| compound | space group | functional | remark | result | lab value |
|---|---|---|---|---|---|
| Gd2O3 | No. 167 | r2SCAN shifted to the HSE06 gap | - | refractive index in the long-wavelength limit 1.99; high-frequency dielectric constant 3.94; index of refraction at 589 nm 2.02; birefringence Δn at long wavelengths 0.042; birefringence at a wavelength of 589 nm 0.044; Vd 40 | Gd2O3 (Ia-3): electronic permittivity = 4.41 (square of refractive index); Gd2O3 (cubic, Ia-3): refractive index = 1.96 (single crystal, at 589 nm, 298 K) |
| Sc3RuC3 | No. 63 | r2SCAN | - | 3d orbital population per Sc atom (occupied states) 1.8; 4d orbital population per Ru atom (occupied states) 6.9; barycentre of the filled part of the Ru 4d band referenced to the Fermi energy -3.84 eV; 2p orbital population per C atom (occupied states) 3.3; barycentre of the filled part of the C 2p band referenced to the Fermi energy -3.08 eV | - |
| SrCa2YS4 | P2/m | r2SCAN | - | 4d orbital population per Y atom (occupied states) 2.0; 3p orbital population per S atom (occupied states) 5.2; barycentre of the filled part of the S 3p band referenced to the Fermi energy -4.72 eV | - |
| TaNbNiP | No. 11 | r2SCAN | - | interband contribution to ε2 at 3 eV 17; interband contribution to ε2 at 5 eV 12 | - |
| Mg2AgGa3 | No. 25 | r2SCAN | - | ħω_p (intraband, unscreened) 7.76 eV; lowest unscreened intraband plasma energy over electric-field directions 5.75 eV; energy of the lowest plasmon mode 12.43 eV; localized surface plasmon resonance quality factor −ε1/ε2 at 633 nm 0.72; total solar absorptance of an opaque surface 21 %; visible light transmittance of a 10 nm film 12 % | - |
| Mg2ZnInGa | No. 11 | r2SCAN | - | shear modulus G 20.7 GPa; Young modulus 54.8 GPa; ν 0.32; mass density 4.82 g/cm3; hydrostatic bulk modulus 51.7 GPa; universal anisotropy factor AU 0.78 | - |
| PbGe2O6 | P-31m | r2SCAN | - | 4p orbital population per Ge atom (occupied states) 0.9; normalized first moment of the occupied Ge 4p projected density of states about the VBM -4.23 eV; 2p orbital population per O atom (occupied states) 4.9; normalized first moment of the occupied O 2p projected density of states about the VBM -2.43 eV | - |
| La5CoAl2 | No. 55 | r2SCAN | - | reflectance dip wavelength 610 nm; reflectivity at the dip 56 % | - |
| half-Heusler ErAuSn | - | HSE06 | 4f levels left out | theoretical minimum vertical gap between the valence and conduction bands 1.48 eV | - |
| CsScO2 | I-42d | r2SCAN shifted to the HSE06 gap | - | E_onset (direct absorption, α = 1/μm) 6.00 eV; theoretical energy difference ΔE (absorption onset minus band gap) 0.77 eV; E_onset (direct absorption, α = 10/μm) 6.19 eV; α_dir(589 nm) 0.00 per μm; ideal solar cell efficiency for a 0.5 μm thick absorber with direct absorption only 0.0 % | - |
| FrLaS2 | R-3m | r2SCAN+rVV10 | - | hole effective mass mh* in the (001) plane 1.4 m_e; c-axis hole mass mh,c 1.5 m_e | - |
| LaYGa2 | Amm2 | r2SCAN | - | shear modulus G 35.1 GPa; Young modulus 87.5 GPa; ν 0.25; mass density 5.82 g/cm3; hydrostatic bulk modulus 57.7 GPa; universal anisotropy factor AU 0.48 | - |
| RaSrInSbO6 | F-43m | r2SCAN | - | atomic volume 14.2 Å3/atom | - |
| TiPdGe | P-62m | HSE06 | - | theoretical band gap Eg 0.00 eV | - |
| CaCu2Sn2 | C2/m | r2SCAN | - | Ca 3d projected DOS at the Fermi level (states/eV per Ca atom) 0.30; Cu 3d projected DOS at the Fermi level (states/eV per Cu atom) 0.093; Sn 5s projected DOS at the Fermi level (states/eV per Sn atom) 0.043; Sn 5p projected DOS at the Fermi level (states/eV per Sn atom) 0.45 | - |
| LaIrIn | No. 12 | r2SCAN | - | average La Bader charge 1.43 e; average Ir Bader charge -1.34 e; average In Bader charge -0.09 e | - |